DFT results

When AlGa3P4 [P-43m] (-1.2% biaxial strain in the (001) plane) is calculated with DFT-r2SCAN, the hole effective mass m_h* harmonically averaged over directions is 0.264 m_e, the elastic strain energy is 2.799 meV per atom and the avg. in-plane stress (+ = tension) is -1.823 GPa. We ran DFT-PBEsol on Ba3SnNb2O9 [P-3m1] and found that its hole effective mass m_h* harmonically averaged over directions is 0.493 m_e.